Simulation summary

Na5Pu3O12 (R-3) was studied in DFT (r2SCAN), where its volume equals 13.8 Å³ per atom.
CrF2 (Pbam) was studied in r²SCAN+U, where its largest atomic moment equals 2.91 μB, its magnetisation equals 0.00 T and its lead of parallel spins over the best other order equals -118 meV per magnetic atom. Measurements on CrF2 (distorted rutile, P21/c) find an ordered moment of 4 μB (for Cr).
Within r²SCAN with spin-orbit coupling, KBiO2 (C2/c) is found to have a spin splitting at the valence edge in r2SCAN of 0.000 meV, a Rashba coefficient of the valence edge in r2SCAN of 0.00 eV Å, a spin splitting at the conduction edge in r2SCAN of 0.000 meV, a Rashba coefficient of the conduction edge in r2SCAN of 0.00 eV Å and a valley splitting of the valence edge in r2SCAN of 0.000 meV.
CsBaGaBi2 (Ima2) was studied in r²SCAN+rVV10, where its calculated least direct gap equals 0.80 eV.
Within DFT (r2SCAN), CsGaS2-mC16 (C2/c) is found to have an electronic permittivity by r2SCAN of 3.67.
Within r²SCAN+U+rVV10, Ba3Sr4V2O11 (I4/mmm) is found to have a density of 5.54 g/cm³.
Within DFT (r2SCAN), Ni3MnFe2O8 (R-3m) is found to have a lead of the lowest order, collinear or not, over parallel spins of 211 meV per magnetic atom.
FeAlTiO5 (Cmc21) was studied in r²SCAN+U, where its formation energy equals -2.79 eV per atom.